formula	case	method	remark	result
bare (100) face of TiN	tetrakis(dimethylamido)hafnium adsorbed on a full inhibitor layer of pyridine (bound by pyridine → C5H4N* + ½ H2; 4.5 per nm²), less one molecule per cell,, 10 Pa gas pressure, 1.78 nm² cell	transition-state theory on r2SCAN+rVV10	not checked against measurements; its electronic state is in doubt; with estimated vibrations	log10 of the equilibrium fractional coverage by the intact molecule at 250 °C, ignoring reactions -9.3
amorphous Si3N4 with 4.3 NH2 and 4.3 NH per nm²	RuO4 adsorbed on a full inhibitor layer of acetylacetone (enol) (bound by Hacac + NH2* → C5H7O2* + NH3; 3.4 per nm²), less one molecule per cell,, 1.16 nm² cell, gas at 10 Pa	transition-state theory on HSE06-D3(BJ)//r2SCAN+rVV10	not checked against measurements; one patch of a glass that a learned potential made; the slab has a lower form; with estimated vibrations	log10 of the equilibrium fractional coverage by the intact molecule at 250 °C, ignoring reactions -7.5
clean W(110)	H2 adsorbed, 10 Pa gas pressure, 1.13 nm² cell	transition-state theory on optB88-vdW//r2SCAN+rVV10	not checked against measurements; the adsorbed molecule has a nearly broken bond	log10 of the equilibrium fractional coverage by the intact molecule at 250 °C, ignoring reactions -6.6
amorphous SiO2 with 4.1 OH per nm²	dimethylbis(methylcyclopentadienyl)hafnium adsorbed, 1.45 nm² cell, gas at 10 Pa	transition-state theory on rev-vdW-DF2//r2SCAN+rVV10	not checked against measurements; one patch of a glass that a learned potential made; the slab has a lower form	log10 of the equilibrium fractional coverage by the intact molecule at 250 °C, ignoring reactions -5.3
Cu2O(100) with 5.6 bridging OH per nm² (a model of copper's native oxide), carrying the product of O-H* + MoCl5 → O-MoCl4* + HCl	H2 adsorbed, 10 Pa gas pressure, 1.43 nm² cell	transition-state theory on optB88-vdW//r2SCAN+rVV10	not checked against measurements	log10 of the equilibrium fractional coverage by the intact molecule at 250 °C, ignoring reactions -9.4
dimerized Si(100)-(2×1) slab bearing one OH per dimer along one side of the row and one H per dimer along the other	(dimethylamino)trimethylsilane adsorbed, 10 Pa gas pressure, 1.18 nm² cell	transition-state theory on HSE06-D3(BJ)//r2SCAN+rVV10	not checked against measurements	log10 of the equilibrium fractional coverage by the intact molecule at 250 °C, ignoring reactions -6.3
clean Ru(0001)	HfCl4 adsorbed on a full inhibitor layer of iodoethane (bound by EtI → C2H4* + I* + ½ H2; 2.5 per nm²), less one molecule per cell,, 10 Pa gas pressure, 1.57 nm² cell	transition-state theory on rev-vdW-DF2//r2SCAN+rVV10	not checked against measurements; with estimated vibrations	log10 of the equilibrium fractional coverage by the intact molecule at 250 °C, ignoring reactions 0.0
chlorinated m-HfO2(-111) (2.3 terminal Cl/nm², 6.9 bridging Cl/nm²)	MoCl5 adsorbed, 10 Pa gas pressure, 1.31 nm² cell	transition-state theory on rev-vdW-DF2//r2SCAN+rVV10	not checked against measurements; includes the strain of a crowded layer	log10 of the equilibrium fractional coverage by the intact molecule at 250 °C, ignoring reactions -9.5
native oxide of tungsten, modeled as amorphous WO3 with 4.1 OH per nm²	tricarbonyl(trimethylenemethane)ruthenium adsorbed on a full inhibitor layer of acetic acid (bound by AcOH + OH* → C2H3O2* + H2O; 3.4 per nm²), less one molecule per cell,, 10 Pa gas pressure, 1.46 nm² cell	transition-state theory on optB88-vdW//r2SCAN+rVV10	not checked against measurements; one patch of a glass that a learned potential made; with estimated vibrations	log10 of the equilibrium fractional coverage by the intact molecule at 250 °C, ignoring reactions -5.3
AlN(0001) with 0.75 ML NH2 + 0.25 ML NH3 on the surface Al atoms	HfCl4 adsorbed, 10 Pa gas pressure, 1.00 nm² cell	transition-state theory on ωB97M-V//r2SCAN+rVV10	not checked against measurements; the polar slab has an unscreened field	log10 of the equilibrium fractional coverage by the intact molecule at 250 °C, ignoring reactions 0.0
amorphous Ta2O5 surface with an OH density of 4.7 nm⁻²	bis(2,4-dimethylpentadienyl)ruthenium adsorbed, 10 Pa gas pressure, 1.27 nm² cell	transition-state theory on rev-vdW-DF2//r2SCAN+rVV10	not checked against measurements; one patch of a glass that a learned potential made; the slab has a lower form	log10 of the equilibrium fractional coverage by the intact molecule at 250 °C, ignoring reactions -4.6
clean Pt(111)	MoCl5 adsorbed on a full inhibitor layer of (dimethylamino)trimethylsilane (bound by SiMe3(NMe2) → SiC5H14N* + ½ H2; 1.8 per nm²), 10 Pa gas pressure, 1.67 nm² cell	transition-state theory on r2SCAN+rVV10	not checked against measurements; the inhibitors move aside, over an unknown barrier; with estimated vibrations	log10 of the equilibrium fractional coverage by the intact molecule at 400 °C, ignoring reactions 0.0
amorphous Al2O3 with 7.2 OH per nm²	trimethylaluminium adsorbed, 1.11 nm² cell, gas at 10 Pa	transition-state theory on HSE06-D3(BJ)//r2SCAN+rVV10	not checked against measurements; includes a surface proton's move; one patch of a glass that a learned potential made; the slab has a lower form	log10 of the equilibrium fractional coverage by the intact molecule at 250 °C, ignoring reactions 0.0
clean Mo(110)	tris(tert-butoxy)(hydroxy)silane adsorbed, 10 Pa gas pressure, 1.12 nm² cell	transition-state theory on r2SCAN+rVV10	crowded by its periodic images; the adsorbed molecule has a nearly broken bond	log10 of the equilibrium fractional coverage by the intact molecule at 250 °C, ignoring reactions 0.0
amorphous TiO2 (OH density 4.1 nm⁻²) bearing the surface product of Mo(CO)6 → Mo(CO)5* + CO	H2 adsorbed, 10 Pa gas pressure, 1.46 nm² cell	transition-state theory on HSE06-D3(BJ)//r2SCAN+rVV10	not checked against measurements; one patch of a glass that a learned potential made	log10 of the equilibrium fractional coverage by the intact molecule at 250 °C, ignoring reactions -7.2
wurtzite-type CoO(0001) surface with a bridging OH coverage of 5.7 nm⁻² (model of the native oxide of Co)	bis(ethylcyclopentadienyl)ruthenium adsorbed on a full inhibitor layer of aniline (bound by aniline + OH* → C6H6N* + H2O; 3.6 per nm²), less one molecule per cell,, 10 Pa gas pressure, 1.40 nm² cell	transition-state theory on rev-vdW-DF2//r2SCAN+rVV10	not checked against measurements; the reference layer relaxed to a lower form; this method nearly closes the oxide's gap; with estimated vibrations	log10 of the equilibrium fractional coverage by the intact molecule at 250 °C, ignoring reactions -5.5